Simulation summary

Calculations on a Zn atom (bonded to 4 O; 3.23 Å from the defect) at an O vacancy holding one H (charge -1; as H on metal; the missing O was bonded to 2 In and 1 Zn; nearest metals Zn at 1.7 Å, In at 1.7 Å, In at 2.3 Å, Zn at 3.2 Å and In at 3.3 Å) in amorphous InGaZnO4 of low density (5.53 g/cm³) with HSE06 on r²SCAN geometries (remark: such values missed their lab check; a learned potential made the glass; metals trap two of the electrons, and in HSE06 such forms are almost never as stable as charge +1) yield a quadrupole coupling C_Q of ⁶⁷Zn of -15.1 MHz. Calculations on loss of one H atom from adsorbed CH2NH to the surface, forming CH2N* and H*, on Si-terminated Mo3Si(110) with rev-vdW-DF2 (remark: not checked against measurements) yield a reaction energy (each species adsorbed separately) of 0.17 eV. Calculations on a Ga atom (bonded to 4 O at 1.81 to 1.87 Å) in a-InGaO (In:Ga = 1:1) (defect-free, quenched sample 1) with LAK on r²SCAN geometries (remark: such values missed their lab check; a learned potential made the glass) yield a quadrupole coupling C_Q of ⁷¹Ga of 12.4 MHz. With harmonic transition-state theory on optB88-vdW//rev-vdW-DF2, we obtain for the reaction PH* → H* + P* on Rh(211) (remark: the same calculation in rev-vdW-DF2 missed its lab check on barriers) a log10 of the forward rate constant in s⁻¹ (200 °C) of 11.7, a log10 of the forward rate constant in s⁻¹ (300 °C) of 11.9, a log10 of the forward rate constant in s⁻¹ (400 °C) of 12.1 and a log10 of the backward rate constant in s⁻¹ (300 °C, per site at unit coverages) of 6.5. With CCSD(T)//ωB97X-D3(BJ), we obtain for the gas-phase dissociative ionization e⁻ + BEt2 → BEt⁺ (rearranged) + C2H5 + 2 e⁻ (remark: not checked against measurements) a thermochemical threshold energy at 0 K of 11.60 eV. Calculations on a Ti atom (bonded to 4 N at 1.94 to 2.15 Å and 1 O at 1.95 Å; 2.2 Å from the defect's centre; in the electrode's outer plane) at an N vacancy (in the electrode's outer plane) in a stack of monoclinic HfO2(010) slab contacted on both sides by TiN(001), with a surplus of 3.7 O atoms nm⁻² with PBEsol ΔSCF on r²SCAN geometries (remark: atoms' shifts narrowly missed their lab check; one small model of the interface) yield a core-level Ti 2p3/2 binding energy (from the Fermi level, calibrated to one measured line) of 455.75 eV, a core-level Ti 2p binding-energy shift (relative to the mean line inside the electrode without the defect) of 0.32 eV, an initial-state part of the Ti 2p shift (relative to the mean line inside the electrode without the defect) of 0.25 eV and a final-state (screening) part of the Ti 2p shift (relative to the mean line inside the electrode without the defect) of 0.07 eV. With r²SCAN+rVV10, we obtain for SiMe3Cl adsorbed on Ge(100)-(2×1), with one OH and one H on each dimer, and every OH on the same side of the row (coverage 0.78 per nm², reacted: split into SiC3H9 (on O) and Cl (unbound), 1 Si-Cl bond opened) (remark: not checked against measurements; other products may be lower) a reactive adsorption energy from the gas (negative if exothermic) of -0.94 eV. Calculations on a Si dangling bond (backed by one Ge, one O and one Si) near the interface of HfO2/SiO2 on Si0.75Ge0.25(001) strained to Si (0.6 Å into the Si0.75Ge0.25 from interface 1, the upper (001) face of Si0.75Ge0.25 against SiO2, total charge 0, reaction: Si• + H2 → Si-H + H) with RPBE (remark: one path at one site in one model; the released atom ends up bonded, not free; the same calculation in HSE06 missed its lab check) yield an energy of the initial state relative to the neutral dangling bond alone and H2 in the gas of 0.39 eV, an energy of the transition state relative to the neutral dangling bond alone and H2 in the gas of 1.15 eV and a reaction energy from separated reactants to separated products of 1.28 eV. Calculations on a freestanding 0.66 nm (100) film of cobalt monosilicide (CoSi) in P213 (12 atomic layers, both faces Co/Si-terminated and cut 0.87 Å above the next Co/Si layer, with 5.2 O atoms/nm² adsorbed in an ordered layer on the top face, 300 K, current along the less conductive in-plane <100> axis) with RPBE on rescaled r²SCAN geometries (remark: not checked against measurements) yield a ballistic conductance per width (Fermi level shifted by -0.2 eV) of 2.15 G₀/nm, a ballistic conductance per width (Fermi level shifted by -0.1 eV) of 2.30 G₀/nm, a ballistic conductance per width (Fermi level shifted by +0.1 eV) of 2.17 G₀/nm and a ballistic conductance per width (Fermi level shifted by +0.2 eV) of 2.51 G₀/nm. Calculations on the surface reaction Si2H6(ads) + I(ads) → SiH3SiH2(ads) + HI(ads) on Si-terminated TiSi(210) (lattice parameters b < c < a) with harmonic transition-state theory on RPBE//rev-vdW-DF2 (remark: an adsorbate has partly split; the barrier may be far too high, as the path may not begin at the reactant's lowest pose; only an estimate, as no saddle converged) yield a log10 of the forward rate constant in s⁻¹ (200 °C, per site at unit coverages) of -6.1, a log10 of the forward rate constant in s⁻¹ (300 °C, per site at unit coverages) of -2.5 and a log10 of the forward rate constant in s⁻¹ (400 °C, per site at unit coverages) of 0.1. Calculations on B incorporated on the C sublattice adjacent to a C vacancy in 4H-silicon carbide (4H polytype, charge +1, on the C site with 4 Si at 1.89 Å, atom: Si with 2 C at 1.85 to 1.86 Å and 1 B at 1.87 Å, 1.9 Å from the defect) with HSE06 ΔSCF on r²SCAN geometries (remark: such values missed their lab check; the frozen core may make Si's shifts 10 to 20% too large) yield a core-level Si 2p binding-energy shift (relative to the same site in the perfect crystal) of -0.01 eV and a core-level Si 2p binding-energy shift (relative to the mean over Si's sites in the perfect crystal) of 0.00 eV. With optB88-vdW//rev-vdW-DF2, we obtain for CH3C(O)CHCCH(a) → CH3CCHCCH(a) + O(a) on IrAl(110)-Al/Ir (remark: the same calculation in rev-vdW-DF2 missed its lab check) an activation barrier from the adsorbed reactant of 1.06 eV. Calculations on the added Ni atom (originally bonded to 4 Cl) carrying 1 CO on NiCl2(10-14) with an extra NiCl2 formula unit (1.44 nm² cell) with r²SCAN+rVV10 (remark: another spin state is close in energy) yield a Bader charge of the Ni atom of 1.07 e, a total Bader charge of the ligands of 0.01 e, an outward displacement of the Ni atom of 0.65 Å, a length of the Ni atom's shortest bond to the surface of 2.17 Å and a number of the Ni atom's remaining bonds to the surface of 3. Calculations on a surface Hf atom (bonded to 6 O, and to C of the adsorbate; 0.9 Å below the adsorbate-free surface's top heavy atom) beside intact adsorbed AlMe2Cl on bare monoclinic-phase HfO2 (-111) substrate (coverage 0.76 per nm²) with PBEsol ΔSCF on r²SCAN+rVV10 geometries (remark: its lab check passed, but had no case like this; less sure for a transition metal in a compound) yield a core-level Hf 4f7/2 binding-energy shift (relative to the substrate's own line) of 0.16 eV. Calculations on gaseous CoOF (name: fluorooxocobalt) with ωB97M-V//ωB97X-D3(BJ) (remark: not checked against measurements) yield a vertical electron affinity of 2.74 eV, an adiabatic electron affinity of 2.78 eV and an anion vertical detachment energy of 2.86 eV. Calculations on CaHfO3 with the perovskite structure ((111) film at +2% biaxial strain, space group P21/c) with r²SCAN+rVV10 (remark: not checked against measurements) yield a strain energy relative to the stress-free cell of 36.3 meV per formula unit and a mean in-plane stress (positive if tensile) of 4.6 GPa. With DFT-PBEsol, we obtain for ZrO2 (Pca2₁) ((001) film at -2% biaxial strain, uniform polarization reversal with oxygen crossing the cation planes, through Pbcm) (remark: not checked against measurements) a switching barrier of 130.0 meV per formula unit and a spontaneous polarization (half the charge switched along c) of 64.7 μC/cm². Calculations on a single H trapped at an O vacancy in amorphous Ga–Zn–O with an Ga:Zn cation ratio of 2:1 (charge +1, with H bonded to Ga at 1.69 Å, Ga at 1.81 Å, and 2.74 Å from the nearest O) with DFT-r2SCAN (remark: a learned potential made the glass; this method's wavenumbers just missed their lab check) yield a highest harmonic wavenumber of H of 1594 cm-1 and a Bader charge of H of -0.46 e. Calculations on the homogeneous gas-phase silylation step WF6 + SiH4 → W(SiH3)F5 + HF with r²SCAN-D4//ωB97X-D3(BJ) (remark: not checked against measurements) yield an activation enthalpy at 298 K (from separated reactants, singlet path) of 205.5 kJ/mol. Calculations on the etch step CHF3(g) → CHF2 (on 1 Cu) + F (on 3 Cu) (CHF3 breaking its C-F bond) on bare Cu(111) (0.88 nm² cell) with rev-vdW-DF2//r²SCAN+rVV10 (remark: not checked against measurements) yield an adsorption energy before reaction (negative if bound) of -0.13 eV and a reaction energy (from the separated reactants to the product) of 0.46 eV. Calculations on the reaction O-H* + SiH2I2 → O-SiHI2* + H2 on a-SiO2 (4.1 OH/nm²) (1.45 nm² cell, gas at 10 Pa) with transition-state theory on optB88-vdW//r²SCAN+rVV10 (remark: r2SCAN+rVV10 missed its lab check on sticking probabilities; one patch of a glass that a learned potential made; the slab has a lower form; with estimated vibrations) yield a log10 of the rate constant of the reaction from the adsorbed state in s⁻¹ (250 °C) of -1.3. With DFT-PBEsol, we obtain for cleavage through a sheet of Zr on Co sites in the (0001) plane of Co in P63/mmc (4.78 Zr per nm² or 1 per 4 primitive cells of the plane, neutral cell, cut between atomic planes 1.98 Å apart) a rigid separation energy (at a rigid opening of 0.25 Å) of 0.364 J/m², a rigid separation energy (at a rigid opening of 0.45 Å) of 0.943 J/m², a rigid separation energy (at a rigid opening of 0.58 Å) of 1.363 J/m², a rigid separation energy (at a rigid opening of 0.65 Å) of 1.588 J/m², a rigid separation energy (at a rigid opening of 0.9 Å) of 2.348 J/m² and a rigid separation energy (at a rigid opening of 1.4 Å) of 3.503 J/m². Calculations on the removal of C2H4 from gaseous Mo(C2H4)(CO) to leave Mo(CO) with ωB97M-V//ωB97X-D3(BJ) (remark: not checked against measurements; a ground state's spin is unsure) yield a bond dissociation energy at 0 K of 1.52 eV. With ωB97M-V//ωB97X-D3(BJ), we obtain for gaseous IrMeF2⁺ (cation of: difluoro(methyl)iridium) a ground-state spin multiplicity of 4. Calculations on the reaction IrCl2(CO)3* → IrCl2(CO)3(g) at the added Ir atom (originally bonded to 3 Ir) on Ir(111) with an adatom (1.59 nm² cell) with r²SCAN+rVV10 (remark: not checked against measurements; a state may be metastable) yield a desorption energy of the etch product of 4.92 eV. With r²SCAN with half a core hole, we obtain for an O atom (neighbours Ga at 1.84 Å (which has 4 O), Ga at 1.89 Å (4 O), In at 2.17 Å (5 O); 2.66 Å from the defect) at an O vacancy (charge 0; the missing O was bonded to 3 Ga; nearest metals Ga at 1.6 Å, Ga at 1.6 Å, Ga at 2.4 Å, Ga at 3.2 Å and Zn at 3.4 Å) in amorphous phase of In-Ga-Zn-O with 1:2:1 cation stoichiometry (1 eV broadening, energy scale calibrated to ZnO's measured peak) (remark: not checked against measurements; a learned potential made the glass) a peak cross-section of the O K-edge absorption (1st of 5 peaks) of 0.97 Mb, a peak cross-section of the O K-edge absorption (2nd of 5 peaks) of 0.84 Mb, a peak cross-section of the O K-edge absorption (3rd of 5 peaks) of 0.98 Mb, a peak cross-section of the O K-edge absorption (4th of 5 peaks) of 0.94 Mb and a peak cross-section of the O K-edge absorption (5th of 5 peaks) of 0.45 Mb. With r²SCAN-D4//ωB97X-D3(BJ), we obtain for the gas-phase ion-pair formation e⁻ + In(CH2tBu)Cl2 → In(CH2tBu)Cl⁺ + Cl⁻ + e⁻ (remark: not checked against measurements) a thermochemical threshold energy at 0 K of 6.91 eV. With DFT-r2SCAN, we obtain for an O atom (bonded to 3 In and 1 Zn; 3.04 Å from the defect) at interstitial H (charge -1; as a hydroxyl; nearest metals In at 2.6 Å, Zn at 2.7 Å, In at 2.7 Å, In at 2.7 Å and In at 2.8 Å) in amorphous In-Ga-Zn oxide (In:Ga:Zn = 2:1:2) (remark: not checked against measurements; a learned potential made the glass; it may ionize in a larger cell; metals trap two of the electrons, and in HSE06 such forms are almost never as stable as charge +1; includes a lasting rearrangement of the glass; without the cell's charged background, about 0.2 eV higher per unit of positive charge; with the core hole its sign may differ) an initial-state O 1s binding-energy shift (relative to its element's mean in the defect-free film) of -0.03 eV and an initial-state O 1s binding-energy shift (relative to the same atom without the defect) of 0.02 eV. With scalar-relativistic LDA, we obtain for an isolated pair of neutral Tc and Os atoms (lowest electronic state found, head-on collision, by centre-of-mass energy) (remark: not checked against measurements) a distance of closest approach (at 300 eV) of 0.945 Å, a distance of closest approach (at 1000 eV) of 0.720 Å and a distance of closest approach (at 3000 eV) of 0.530 Å. Calculations on the gas-phase dissociative ionization e⁻ + IrH2F → IrHF + H⁺ + 2 e⁻ with PBE0-D3(BJ)//ωB97X-D3(BJ) (remark: not checked against measurements; a ground state's spin is unsure) yield a thermochemical threshold energy at 0 K of 16.72 eV. Calculations on the gas-phase reaction BH2Br → BH2 + Br with PBE0-D3(BJ) yield a B-Br distance to the leaving ligand in the reactant of 1.889 Å, a total Wiberg-Mayer bond order to the leaving ligand of 1.38, a relaxed force constant of the bond that breaks of 307 N/m, a Bader charge on the leaving ligand in the reactant of -0.61 e and an electronic dissociation energy to unrelaxed fragments of 469 kJ/mol. With DFT-r2SCAN, we obtain for substitutional N at the O site in a-InGaZnO with In:Ga:Zn = 1:4:1 (at an O site originally bonded to Ga at 1.91 Å, Zn at 1.92 Å, In at 2.44 Å, Fermi level at the conduction band minimum, against ½N2 and ½O2) (remark: a learned potential made the glass; not checked against measurements, and a related check on crystals missed; one site in one model) a formation energy (charge +1) of 5.29 eV and a formation energy (charge -1) of 3.57 eV.